At the vdW-DF2 level, TaN2F4 in P-1 (remark: without LO-TO splitting) shows a maximum zone-center phonon frequency (no LO-TO splitting) of 2410 cm^-1. At the r2SCAN+D3(BJ) level, La$_{4}$Se$_{3}$OAt$_{4}$ in Cm shows an atomic volume of 37.3 Å³ per atom. At the PBEsol level, Hg$_{4}$SSe$_{2}$Te in P$\bar{4}$m2 shows an atomic volume of 29.4 Å³ per atom. According to PBEsol, BaMn2As2O in P4/mmm has a transverse sound velocity v$_{t}$ of the polycrystalline aggregate of 2.163 km/s and a Debye temperature (elastic) of 276.1 K. At the SG4 level, AlB$_{4}$P$_{3}$As$_{2}$ in R3m (pressurized to 6 GPa) shows an atomic volume of 13.2 Å³ per atom. According to PET-OMat-S (machine-learned potential), TiSiC$_{2}$ in P6$_{3}$mc (remark: without LO-TO splitting) has a maximum zone-center phonon frequency (no LO-TO splitting) of 780 cm^-1. At the rMS-RPBEl level, CuAl$_{4}$Si in R$\bar{3}$m shows a N(E) within ~0.2 eV of E$_{F}$ of 0.302 states/eV per atom. According to LDA, Sn$_{2}$Si$_{3}$Ge$_{3}$ in Pm (uniaxial strain ε = +2% along [001]) has an atomic volume of 24.3 Å³ per atom. At the LDA (VWN) level, In$_{7}$Pb$_{2}$ in P$\bar{3}$1m shows a N(E) within ~0.4 eV of E$_{F}$ of 0.461 states/eV per atom. At the PBEsol level, Ba$_{3}$Lu$_{2}$O$_{6}$ in I4/mmm shows a Debye temperature (elastic) of 302.7 K. According to r2SCAN, WV$_{2}$C$_{2}$ in R$\bar{3}$m has a frequency of the lowest Γ-point optical mode (negative values denote imaginary frequencies) of 163.2 cm^-1. At the DD-r2SCANH level, FrKI2 in R-3m (+1.5% biaxial strain in the (0001) plane) shows a calculated E$_{gap}$ of 6.12 eV.